Formula & Space group & System & Theory & Remark & Result \\
\hline
the reaction NbCp(CO)4* → NbCp(CO)3* + CO* on Si-terminated NbSi2(10-12) & - & - & harmonic transition-state theory on RPBE//rev-vdW-DF2 & - & log10 of the reaction probability per gas-surface collision at 300 °C -14.7 \\
InGaZnO4 quenched into the amorphous state at 3 K ps⁻¹ & - & Zn atom (neighbours O at 1.91, 1.94, 1.95 and 2.12 Å; H at 1.82 Å; nearest metal In at 3.22 Å; 1.82 Å from the defect) at interstitial H (charge 0; as H on metal; nearest metals Zn at 1.8 Å, Ga at 2.7 Å, Zn at 2.8 Å, Ga at 3.1 Å and Ga at 3.2 Å) & LAK on r2SCAN geometries & a learned potential made the glass; the isotropic part lacks core polarization; this form is never the stable one in HSE06 & zinc-67 isotropic hyperfine constant -63.6 MHz; smallest-magnitude ⁶⁷Zn A-tensor principal component -42.5 MHz; zinc-67 principal hyperfine parameter A of intermediate magnitude -68.7 MHz; ⁶⁷Zn hyperfine coupling A_zz (largest-magnitude principal value) -79.7 MHz \\
silanol-terminated SiO2(101) in the α-cristobalite structure, α_OH = 4.9 OH/nm² (single silanols only) & - & reaction O-Zr(C5H5)(NMe2)2* + O3 → O-Zr(NMe2)2(C5H5O3)* (oxidant's insertion; following O-H* + ZrCp(NMe2)3 → O-Zr(C5H5)(NMe2)2* + HNMe2; the grafted Zr is bonded to one O of the surface), 1.63 nm² cell & rev-vdW-DF2//r2SCAN+rVV10 & not checked against measurements; one determinant describes ozone poorly & transition state energy with respect to the isolated reactants -0.21 eV; barrier for the reverse reaction 0.47 eV \\
Cr–Cr pair (neutral atoms, isolated) & - & lowest electronic state found, the interaction energy over the bare nuclei's repulsion & scalar-relativistic r2SCAN & not checked against measurements & screening function of the repulsive pair potential at 0.5 Å 0.0632; screening function of the repulsive pair potential at 0.6 Å 0.0381; screening function of the repulsive pair potential at 0.7 Å 0.0232; screening function of the repulsive pair potential at 0.8 Å 0.0145; screening function of the repulsive pair potential at 0.9 Å 0.00918; screening function of the repulsive pair potential at 1 Å 0.00571 \\
adsorbed Mo(CO)3 on the Mo–Si-terminated t-MoSi2(110) surface (t = tetragonal) & - & - & rev-vdW-DF2 & - & net adsorbate charge (Bader partitioning of the electron density) -0.82 e; Δφ on adsorption at 1.25 nm² per adsorbate 0.70 eV; largest harmonic frequency of the adsorbed species 1938 cm-1 \\
gaseous In(OH)3⁺ & - & doublet, cation of: trihydroxoindium & ωB97X-D3(BJ) & - & ZPVE 1.008 eV; lowest vibrational frequency in the harmonic approximation 80 cm-1; maximum harmonic vibrational wavenumber 3853 cm-1 \\
loss of one H atom from adsorbed SiH4 to the Ni/Si-terminated NiSi(111) surface, leaving SiH3* and H* & - & - & r2SCAN+rVV10//rev-vdW-DF2 & not checked against measurements & ΔE_rxn (species adsorbed separately) -1.43 eV \\
4H-SiC & P63mc & C on Si's site next to F on C's site, 4H polytype, charge 0, Cs symmetry, local vibrational mode: the only one, mostly of atoms other than the defect's C and F, in a phonon gap & r²SCAN & its lab check passed, but had no case like this & harmonic isotopic shift Δν relative to ¹²C on ¹³C labeling of the defect's C atom -1.0 cm-1 \\
an N dangling bond (backed by three Ga) near the interface of SiO2 on GaN(1-100) & - & 0.8 Å into the GaN from interface 1, total charge 0, reaction: N• + H2 → N-H + H & HSE06 & one path at one site in one model; not checked against measurements & forward activation energy 0.07 eV \\
GeSe2 glass & - & reaction Se-Se + HF → Se-F + H-Se of one molecule with one Se-Se bond, at one 2.31 Å bond picked as typical, with the attacked Se bonded to 1 Se and 1 Ge, and the leaving Se to 1 Se and 1 Ge at an angle of 100° to the bond & PBE0-D3(BJ) on r2SCAN+rVV10 geometries & not checked against measurements; a learned potential made the glass & encounter complex energy relative to the infinitely separated molecule and glass -0.35 eV \\
otherwise H-covered Ge(001)-2×1 & - & reaction H2S(g) → SH* + H* (dissociative adsorption) at the two atoms of one dimer (bare Ge and bare Ge), 2.56 nm² cell & RPBE//r2SCAN+rVV10 & not checked against measurements & reactant adsorption energy (negative if bound) -0.23 eV; energy of the product relative to the separated reactants -1.17 eV \\
substrate-free HfO2 film 6 cation layers thick, cut parallel to the (100) plane of the antipolar Pbca crystal & - & indexed on a 10.0 × 5.2 × 5.0 Å cell, at -3% biaxial strain, bare & r2SCAN+rVV10 & the same calculation in HSE06 missed its lab check; it may have no barrier to the lower form; only metastable; the k-mesh can miss a band edge & IE from the bulk valence band edge (two-face mean) 8.26 eV \\